| Formula | Symmetry | Theory | Result |
|---|---|---|---|
| C11H11N3O | P21 | r2SCAN with spin–orbit coupling | valence-band spin-splitting energy 0.00 meV; SOC-induced conduction-band spin splitting 0.00 meV |
| Sn3(BF4)F5 | P21/c | r2SCAN with spin–orbit coupling | valence-band spin-splitting energy 0.00 meV; valence-band spin-splitting strength αv 0.00 eV Å; SOC-induced conduction-band spin splitting 0.00 meV; spin-splitting coefficient αCB 0.00 eV Å |
| RbAgPdCl6 | P312 | r2SCAN with spin–orbit coupling | valence-band spin-splitting energy 35 meV; SOC-induced conduction-band spin splitting 0.00 meV |
| CsBaNbS4 | P21/m | r2SCAN with spin–orbit coupling | valence-band spin-splitting energy 0.00 meV; valence-band spin-splitting strength αv 0.00 eV Å; SOC-induced conduction-band spin splitting 0.00 meV; spin-splitting coefficient αCB 0.00 eV Å |
| K4Pb9 | P21/m | r2SCAN with spin–orbit coupling | valence-band spin-splitting energy 0.00 meV; valence-band spin-splitting strength αv 0.00 eV Å; SOC-induced conduction-band spin splitting 0.00 meV; spin-splitting coefficient αCB 0.00 eV Å |
| Fr2NaScF6 | Fm-3m | r2SCAN with spin–orbit coupling | valence-band spin-splitting energy 0.00 meV; valence-band spin-splitting strength αv 0.00 eV Å; SOC-induced conduction-band spin splitting 0.00 meV; spin-splitting coefficient αCB 0.00 eV Å |
| ordered Ba0.5Ca0.5Br2 | P2/c | r2SCAN with spin–orbit coupling | valence-band spin-splitting energy 0.00 meV; valence-band spin-splitting strength αv 0.00 eV Å; SOC-induced conduction-band spin splitting 0.00 meV; spin-splitting coefficient αCB 0.00 eV Å |
| NbO(PO4) | Pna21 | r2SCAN with spin–orbit coupling | valence-band spin-splitting energy 0.00 meV; SOC-induced conduction-band spin splitting 0.00 meV |
| Sr3ScBi3 | C2/m | r2SCAN with spin–orbit coupling | valence-band spin-splitting energy 0.00 meV; valence-band spin-splitting strength αv 0.00 eV Å; SOC-induced conduction-band spin splitting 0.00 meV; spin-splitting coefficient αCB 0.00 eV Å |
| Na2CaPd2O6 | C2/m | r2SCAN with spin–orbit coupling | valence-band spin-splitting energy 0.00 meV; valence-band spin-splitting strength αv 0.00 eV Å; SOC-induced conduction-band spin splitting 0.00 meV; spin-splitting coefficient αCB 0.00 eV Å |
| PbB2O3F2 | P31m | r2SCAN with spin–orbit coupling | valence-band spin-splitting energy 0.00 meV; SOC-induced conduction-band spin splitting 10 meV; spin-splitting coefficient αCB 0.16 eV Å |
| Li2BaSnSe4 | I-42m | r2SCAN with spin–orbit coupling | valence-band spin-splitting energy 0.00 meV; valence-band spin-splitting strength αv 0.11 eV Å; SOC-induced conduction-band spin splitting 0.00 meV |
| Mg2V2O7 | C2/m | r2SCAN with spin–orbit coupling | valence-band spin-splitting energy 0.00 meV; valence-band spin-splitting strength αv 0.00 eV Å; SOC-induced conduction-band spin splitting 0.00 meV; spin-splitting coefficient αCB 0.00 eV Å |
| YSc3O6 | P21/m | r2SCAN with spin–orbit coupling | valence-band spin-splitting energy 0.00 meV; valence-band spin-splitting strength αv 0.00 eV Å; SOC-induced conduction-band spin splitting 0.00 meV; spin-splitting coefficient αCB 0.00 eV Å |
| gamma-In2Se3 | - | r2SCAN with spin–orbit coupling | valence-band spin-splitting energy 0.00 meV; valence-band spin-splitting strength αv 0.15 eV Å; SOC-induced conduction-band spin splitting 0.00 meV; spin-splitting coefficient αCB 0.06 eV Å |
| NaH4I | Immm | r2SCAN with spin–orbit coupling | valence-band spin-splitting energy 0.00 meV; valence-band spin-splitting strength αv 0.00 eV Å; SOC-induced conduction-band spin splitting 0.00 meV; spin-splitting coefficient αCB 0.00 eV Å |
| Na3TiCl7 | Cm | r2SCAN with spin–orbit coupling | valence-band spin-splitting energy 0.00 meV; SOC-induced conduction-band spin splitting 0.00 meV |
| Bi3GaTe6 | Cmc21 | r2SCAN with spin–orbit coupling | valence-band spin-splitting energy 31 meV; valence-band spin-splitting strength αv 1.2 eV Å; SOC-induced conduction-band spin splitting 58 meV |
| Cs2ZnPH | P21/m | r2SCAN with spin–orbit coupling | valence-band spin-splitting energy 0.00 meV; valence-band spin-splitting strength αv 0.00 eV Å; SOC-induced conduction-band spin splitting 0.00 meV; spin-splitting coefficient αCB 0.00 eV Å |
| C18H30O2 | P-1 | r2SCAN with spin–orbit coupling | valence-band spin-splitting energy 0.00 meV; valence-band spin-splitting strength αv 0.00 eV Å; SOC-induced conduction-band spin splitting 0.00 meV; spin-splitting coefficient αCB 0.00 eV Å |
| FrCuZrS3 | Cmcm | r2SCAN with spin–orbit coupling | valence-band spin-splitting energy 0.00 meV; valence-band spin-splitting strength αv 0.00 eV Å; SOC-induced conduction-band spin splitting 0.00 meV; spin-splitting coefficient αCB 0.00 eV Å |
| Cs2TlIn3F12 | R-3m | r2SCAN with spin–orbit coupling | valence-band spin-splitting energy 0.00 meV; valence-band spin-splitting strength αv 0.00 eV Å; SOC-induced conduction-band spin splitting 0.00 meV; spin-splitting coefficient αCB 0.00 eV Å |
| ordered K0.5Na0.5BaBO3 | C2/m | r2SCAN with spin–orbit coupling | valence-band spin-splitting energy 0.00 meV; valence-band spin-splitting strength αv 0.00 eV Å; SOC-induced conduction-band spin splitting 0.00 meV; spin-splitting coefficient αCB 0.00 eV Å |
| SrCa5Br12 | C2/m | r2SCAN with spin–orbit coupling | valence-band spin-splitting energy 0.00 meV; valence-band spin-splitting strength αv 0.00 eV Å; SOC-induced conduction-band spin splitting 0.00 meV; spin-splitting coefficient αCB 0.00 eV Å |
| La2O2Se | P63/mmc | r2SCAN with spin–orbit coupling | valence-band spin-splitting energy 0.00 meV; valence-band spin-splitting strength αv 0.00 eV Å; SOC-induced conduction-band spin splitting 0.00 meV; spin-splitting coefficient αCB 0.00 eV Å |
| Sr2PtO4 | Pbam | r2SCAN with spin–orbit coupling | valence-band spin-splitting energy 0.00 meV; valence-band spin-splitting strength αv 0.00 eV Å; SOC-induced conduction-band spin splitting 0.00 meV; spin-splitting coefficient αCB 0.00 eV Å |
| MgAl2O4 | P3m1 | r2SCAN with spin–orbit coupling | valence-band spin-splitting energy 0.00 meV; SOC-induced conduction-band spin splitting 0.00 meV |
| Rb2ScInTe4 | I-42m | r2SCAN with spin–orbit coupling | valence-band spin-splitting energy 97 meV; SOC-induced conduction-band spin splitting 2 meV |
| LiBrF4 | I-4 | r2SCAN with spin–orbit coupling | valence-band spin-splitting energy 0.00 meV; SOC-induced conduction-band spin splitting 4 meV; spin-splitting coefficient αCB 0.06 eV Å |
| Sr3Y2UP6 | C2/m | r2SCAN with spin–orbit coupling | valence-band spin-splitting energy 0.00 meV; valence-band spin-splitting strength αv 0.00 eV Å; SOC-induced conduction-band spin splitting 0.00 meV; spin-splitting coefficient αCB 0.00 eV Å |
| BaHf(PO4)2 | P-3 | r2SCAN with spin–orbit coupling | valence-band spin-splitting energy 0.00 meV; valence-band spin-splitting strength αv 0.00 eV Å; conduction-band spin-orbit splitting ΔSO 0.31 eV; SOC-induced conduction-band spin splitting 0.00 meV; spin-splitting coefficient αCB 0.00 eV Å |
| AgAl(SeO4)2 | P-3 | r2SCAN with spin–orbit coupling | valence-band spin-splitting energy 0.00 meV; valence-band spin-splitting strength αv 0.00 eV Å; SOC-induced conduction-band spin splitting 0.00 meV; spin-splitting coefficient αCB 0.00 eV Å |